Calculated properties

According to r²SCAN on HSE06 geometries, a Pt_Ga center in IGZO (InGaZnO4) (space group #10) (row-ordered Ga/Zn, q = +2, S = 1/2, approximately C1 symmetry) has a total net spin on gallium atoms of 0.02 electrons, a total net spin on indium atoms of 0.00 electrons, a total net spin on oxygen atoms of 0.54 electrons, a total net spin on platinum atoms of 0.41 electrons and a total net spin on zinc atoms of 0.03 electrons.